When CsLiSiAs₂ in Cmme is calculated with r2SCAN+rVV10, the theoretical least direct gap is 1.12 eV.

We ran r2SCAN shifted to the HSE06 gap on Ba2TbOsO6 in Fm-3m (remark: 4f levels left out) and found that its refractive index at long wavelengths is 2.21, its electronic permittivity is 4.91, its refractive index at 589 nm is 2.37, its onset of direct absorption at 1 per μm is 2.79 eV, its theoretical onset above band gap is 0.91 eV and its onset of direct absorption at 10 per μm is 2.88 eV.